DFT results

- wurtzite gallium mononitride [#186], defect pair of a vacancy on the N sublattice and Ge at the Ga position (V_{N}–Ge_{Ga}), lowest-energy configuration for each charge state: DD-r2SCAN (remark: not checked against measurements) relaxation volume (charge 0) -1.1 Å³, slope of the formation energy with tensile biaxial strain in the (001) plane (charge 0) 261 meV/%, slope of the formation energy with tensile strain under uniaxial stress along [100] (charge 0) 88 meV/%
- monoclinic HfO2 [P21/c], Ti on Hf's site next to interstitial H, in its lowest form at each charge: HSE06 (remark: not checked against measurements) relaxation volume (charge 0) -2.1 Å³
- w-aluminium nitride, Ir at the Al position (Ir_{Al}), lowest-energy configuration for each charge state: HSE06 (remark: not checked against measurements) relaxation volume (charge +2, Fermi level at the valence band top) 4.3 Å³, relaxation volume (charge +2, Fermi level at the conduction band bottom) 18.3 Å³, slope of the formation energy with tensile biaxial strain in the (001) plane (charge +2, Fermi level at the valence band top) 44 meV/%, slope of the formation energy with tensile strain under uniaxial stress along [100] (charge +2, Fermi level at the valence band top) 16 meV/%
- monoclinic ZrO2 [P21/c], Pd on Zr's site, in its lowest form at each charge: DD-r2SCAN (remark: not checked against measurements) relaxation volume (charge 0) -1.6 Å³, slope of the formation energy with tensile biaxial strain in the (001) plane (charge 0) 114 meV/%, slope of the formation energy with tensile strain under uniaxial stress along [100] (charge 0) -3 meV/%
- titanium disilicide (TiSi₂) [#70], migration of the Si vacancy, matrix self-diffusion, conventional cell with a < b < c: r2SCAN relaxation volume (in the lowest state) -0.2 Å³, relaxation volume (at the transition state) 3.0 Å³
- alpha-quartz SiO2 [P3221], P on Si's site next to a vacancy of O, in its lowest form at each charge: DD-r2SCAN (remark: not checked against measurements) relaxation volume (charge +1, Fermi level at the valence band top) -23.5 Å³, relaxation volume (charge +1, Fermi level at the conduction band bottom) -2.8 Å³, slope of the formation energy with tensile biaxial strain in the (001) plane (charge +1, Fermi level at the valence band top) 95 meV/%, slope of the formation energy with tensile strain under uniaxial stress along [100] (charge +1, Fermi level at the valence band top, minimum over orientations) 16 meV/%, slope of the formation energy with tensile strain under uniaxial stress along [100] (charge +1, Fermi level at the valence band top, maximum over orientations) 80 meV/%
- copper dialuminide (CuAl₂) [#140], C hopping between interstitial positions, highest TS for [001] diffusion, C coordination: 5 Al + 2 Cu: r2SCAN (remark: rough, from a coarse k-mesh) relaxation volume 7.1 Å³
- fcc metallic silver, Ga at a substitutional site (Ga_{Ag}): r2SCAN (remark: the same calculation in PBEsol missed its lab check) relaxation volume -1.5 Å³, slope of the formation energy with tensile biaxial strain in the (111) plane 11 meV/%, slope of the formation energy with tensile strain under uniaxial stress along [100] 1 meV/%
- hafnium zirconate (HfZrO₄) [#7], defect pair of a vacancy on the O sublattice and Al at the Zr position (V_{O}–Al_{Zr}), ordered alloy, lowest-energy configuration for each charge state: r2SCAN (remark: not checked against measurements) relaxation volume (charge +1, Fermi level at the valence band top) -0.6 Å³, relaxation volume (charge +1, Fermi level at the conduction band bottom) 1.5 Å³, slope of the formation energy with tensile biaxial strain in the (001) plane (charge +1, Fermi level at the valence band top) 29 meV/%, slope of the formation energy with tensile strain under uniaxial stress along [100] (charge +1, Fermi level at the valence band top) -16 meV/%
- 3C-SiC [F-43m], Si on C's site, in its lowest form at each charge: r2SCAN (remark: not checked against measurements) relaxation volume (charge +1, Fermi level at the valence band top) 15.0 Å³, relaxation volume (charge +1, Fermi level at the conduction band bottom) 14.5 Å³, slope of the formation energy with tensile biaxial strain in the (001) plane (charge +1, Fermi level at the valence band top) -287 meV/%, slope of the formation energy with tensile strain under uniaxial stress along [110] (charge +1, Fermi level at the valence band top, minimum over orientations) -179 meV/%, slope of the formation energy with tensile strain under uniaxial stress along [110] (charge +1, Fermi level at the valence band top, maximum over orientations) -125 meV/%
- B20 CoSi [P213], Y on Co's site: r2SCAN (remark: not checked against measurements) relaxation volume 20.7 Å³, slope of the formation energy with tensile biaxial strain in the (001) plane -393 meV/%, slope of the formation energy with tensile strain under uniaxial stress along [100] -142 meV/%
- diamond cubic elemental silicon [#227], defect pair of the F interstitial and a lattice vacancy (Fᵢ–V_{Si}), lowest-energy configuration for each charge state: DD-r2SCAN relaxation volume (charge 0) -4.4 Å³, slope of the formation energy with tensile biaxial strain in the (001) plane (charge 0, minimum over orientations) -26 meV/%, slope of the formation energy with tensile biaxial strain in the (001) plane (charge 0, maximum over orientations) 154 meV/%, slope of the formation energy with tensile strain under uniaxial stress along [110] (charge 0, minimum over orientations) -36 meV/%, slope of the formation energy with tensile strain under uniaxial stress along [110] (charge 0, maximum over orientations) 176 meV/%